{"formula": "iron aluminum silicide Fe3AlSi2", "sg": "P4/mmm, No. 123", "case": "sodium interstitial defect (Na_i)", "xc": "r2SCAN", "net cell magnetic moment change ΔM for one added Na atom [μ_B]": 8.13}